DFT results

monoclinic zirconia, complex of H at an interstitial site and F at an interstitial site, charge 0, atom: Zr with 7 O at 2.06 to 2.37 Å and 1 F at 2.35 Å, 2.4 Å from the defect / r²SCAN ΔSCF (remark: such values missed their lab check, which had only other elements) / Zr 3d BE shift vs. pristine crystal 0.29 eV / Zr 3d BE shift due to initial-state effects, relative to the perfect lattice 0.33 eV / final-state term of the Zr 3d CLS (referenced to the defect-free bulk) -0.04 eV
Ge(110) with H termination away from the reaction site, reaction Br* + H* → HBr(g) (recombinative desorption) at two bonded surface atoms (Ge-Br and Sn-H), 1.36 nm² cell / RPBE//r²SCAN+rVV10 (remark: r2SCAN+rVV10 missed its lab check on barriers) / activation energy 1.41 eV / E_b,rev referenced to the adsorbed products 0.27 eV / E_a,overall incl. desorption (largest energy increase from any state to a later one) 1.41 eV
amorphous SiO2 surface with an OH density of 4.1 nm⁻², reaction O-H* + Hf(OiPr)4 → O-Hf(OiPr)3* + iPrOH (Hf(OiPr)4 = tetraisopropoxohafnium) at a full inhibitor layer of bis(dimethylamino)dimethylsilane (bound by SiMe2(NMe2)2 + H* → SiC4H12N* + C2H7N; 2.1 per nm²), less one molecule per cell,, 1.45 nm² cell / rev-vdW-DF2//r²SCAN+rVV10 (remark: not checked against measurements; an unconfirmed saddle; one patch of a glass that a learned potential made; the reference layer relaxed to a lower form; the slab has a lower form) / ΔE‡ relative to the separated reactants -0.75 eV / inhibitor-induced shift in transition-state energy (inhibited minus uninhibited surface, each at its best site) 0.42 eV
5-atom Rh cluster on a single sheet of h-BN, lowest form found, unreacted with the surface / rev-vdW-DF2 (remark: the same calculation in r2SCAN+rVV10 missed its lab check) / energy released per atom when isolated adatoms aggregate into the cluster (positive if exothermic) 2.09 eV / reaction energy for cluster(N) → cluster(N−1) + isolated adatom, all adsorbed 2.99 eV / energy per atom relative to the bulk metal 2.66 eV / binding energy per atom relative to free atoms (positive = bound) 3.45 eV / energy required to break up into separate 3- and 2-atom clusters on the surface 4.44 eV
Mo [Im-3m], free-standing 0.73 nm thick (111) film, 8 atomic layers, with 5.8 N atoms/nm² adsorbed in an ordered layer on the top face, 300 K, current along [1-21] / PBEsol on rescaled r²SCAN geometries (remark: not checked against measurements) / width-normalized ballistic conductance 4.13 G₀/nm / area-specific ballistic conductance G_bal/A 0.443 ×10¹⁵ S/m² / ballistic conductance per area normalized to the bulk value 0.346 / electrical conductivity normalized to the bulk value for the same constant relaxation time 0.109 / ballistic conductance ratio G/G_clean (same crystallographic direction) 0.579
reaction CH3C(CH2)C(CH2)(CH3)O* → dmbd* + O* on Ru(10-11), dmbd: 2,3-dimethylbutadiene / rev-vdW-DF2 / breaking C-O bond distance at the TS 1.99 Å / imaginary frequency of the transition state (magnitude, rigid slab) 352 cm-1 / total net Bader charge of the adsorbed species in the TS geometry -1.09 e / ΔZPE‡ (forward) -0.06 eV
amorphous InGaZnO4 generated with a cooling rate of 3 K/ps, O atom (bonded to 1 In and 2 Zn; 3.76 Å from the defect) at an O vacancy (charge +2; the missing O was bonded to 2 In, 1 Ga and 1 Zn; nearest metals Zn at 2.0 Å, In at 2.4 Å, Ga at 2.6 Å, In at 2.8 Å and Zn at 3.2 Å) / LAK on r²SCAN geometries (remark: such values missed their lab check; a learned potential made the glass) / NQCC C_Q for ¹⁷O 3.93 MHz
cobalt monosilicide [#198] / RPBE on rescaled r²SCAN geometries / formation enthalpy -0.56 eV per atom [observed: formation enthalpy = -24 kcal/mol (FeSi type)]
isolated system of one neutral nitrogen atom and one neutral copper atom, lowest electronic state found, spin-unrestricted / scalar-relativistic r²SCAN / N_α − N_β at R = 0.4 Å 2 / N_α − N_β at R = 0.45 Å 2 / N_α − N_β at R = 0.5 Å 2 / N_α − N_β at R = 0.6 Å 2 / N_α − N_β at R = 0.7 Å 2 / N_α − N_β at R = 0.8 Å 2
rhodium [#225], in biaxial tension in (100), equal strains in the plane, free along its normal / RPBE (remark: past the first instability in r2SCAN) / average in-plane true stress at 8% biaxial strain 19.8 GPa / average in-plane true stress at 9.4% biaxial strain 20.5 GPa / average in-plane true stress at 10% biaxial strain 20.4 GPa / average in-plane true stress at 10.5% biaxial strain 20.1 GPa / average in-plane true stress at 11% biaxial strain 19.6 GPa / average in-plane true stress at 12% biaxial strain 16.8 GPa
amorphous Al2O3 with 7.2 OH per nm², bis(cyclopentadienyl)dimethylhafnium adsorbed, 1.11 nm² cell / transition-state theory on r²SCAN+rVV10 (remark: not checked against measurements; includes a surface proton's move; one patch of a glass that a learned potential made; the slab has a lower form) / Arrhenius E_des for intact molecular desorption at 250 °C 0.87 eV / log10(A_des / s⁻¹) for molecular desorption at 250 °C 19.8 / log10 k_des (k_des in s⁻¹) for desorption of the intact molecule at 150 °C 9.3 / log10 k_des (k_des in s⁻¹) for desorption of the intact molecule at 250 °C 11.3 / log10 k_des (k_des in s⁻¹) for desorption of the intact molecule at 350 °C 12.7
SiO2 on the polar faces of GaN, Ga atom (bonded to 3 N at 1.85 to 1.87 Å; 2.3 Å from the defect's centre; 1.2 Å into the GaN from the interface at the Ga face (0001) of GaN) at a Ga dangling bond (backed by three N) with added H (charge +2; 1.1 Å into the amorphous SiO2 from the interface at the Ga face (0001) of GaN) in a stack / PBEsol ΔSCF on HSE06 geometries (remark: atoms' shifts narrowly missed their lab check; one small model of the interface; the passivant doesn't stay bonded at the defect; a bond of the stack has broken; the defect has rebonded away from its first site) / Ga 2p core-level shift relative to the mean binding energy inside defect-free GaN 1.48 eV / Ga 2p core-level shift in the initial-state approximation, relative to the average for atoms inside the GaN in the absence of the defect 1.51 eV / final-state contribution to the Ga 2p binding-energy shift relative to the mean line inside defect-free GaN -0.03 eV
titanium monosilicide [#62], anti-site disordering, long-range order parameter 0.75, where 1 is ordered and 0 random, atoms at rest, averaged over directions / r²SCAN + Kubo-Greenwood on PBEsol geometries (remark: not checked against measurements; may be somewhat high, as the method gives the perfect crystal a resistivity too; the host has few or slow carriers, so it may be off severalfold; run without spin, though such a defect may be magnetic; the lattice partly rebuilt itself on relaxing; a cell changed shape, which a film might not allow) / residual electrical resistivity 189 μΩ-cm
alpha-aluminum fluoride [#167], Cl at the F position / r²SCAN / number of unpaired electrons (q = +2) 0.0 / number of unpaired electrons (q = +1) 1 / number of unpaired electrons (q = 0) 0.0 / μ_Cl in the PAW sphere at defect charge state q = +1 0.63 μB
HfO2 [P42/nmc], interstitial Cu / DD-RSH-CAM (remark: this charge state isn't settled) / nearest-neighbour distance d_NN of Cu (neighbour: O), charge +3 1.90 Å / nearest-neighbour distance d_NN of Cu (neighbour: O), charge +2 1.93 Å / nearest-neighbour distance d_NN of Cu (neighbour: O), charge +1 2.10 Å / nearest-neighbour distance d_NN of Cu (neighbour: O), charge -1 2.06 Å / nearest-neighbour distance d_NN of Cu (neighbour: O), charge -2 2.03 Å
clean (001) face of TiSi2 in the C54 structure, surface Ti atom (bonded to 8 Si, and to I and Hf of the adsorbate; level with the adsorbate-free surface's top heavy atom; one of 2 alike) beside intact adsorbed HfI4, coverage 0.64 per nm² / r²SCAN+rVV10 (remark: the thin slab distorts; the surface is metastable, as it has a lower form) / min. Ti-Si bond distance 2.58 Å / distance from Ti to its farthest bonded Si neighbor 2.88 Å / r(Ti_surf–I_ads) 2.84 Å / r(Ti_surf–Hf_ads) 3.23 Å